Calculated properties

Ag2In2SeSTe2 [C2] by AM05 (remark: doubtful: it includes the strain energy of another functional's geometry) => energy of mixing from AgInSeTe and AgInSTe in the I212121 structure -0.618 meV/atom